Simulation summary

| formula | symmetry | system | functional | result |
|---|---|---|---|---|
| Mo(PO4)2 | P-3m1 | - | r2SCAN+rVV10 | shortest P–O distance 1.46 Å; shortest Mo–O distance 1.88 Å |
| SrHf4(AsO4)6 | R-3 | (0001) slab, top layer Hf, then 3 O, from the bulk band edges | HSE06 | electron affinity χ 2.38 eV |
| Na2TiCl4 | Pbam | (010) slab, top layer Cl, then Na, from the bulk band edges | r2SCAN+U | ionisation energy 4.32 eV |
| CsK2Ho(PO4)2 | P-3m1 | H interstitial defect (H_i), at the defect's most favorable μ limit | r2SCAN with HSE06 band edges | defect formation energy of the +1 charge state for E_F at the valence band edge -2.07 eV; defect formation energy of the 0 charge state for E_F at the valence band edge 3.28 eV; defect formation energy of the -1 charge state for E_F at the valence band edge 7.29 eV |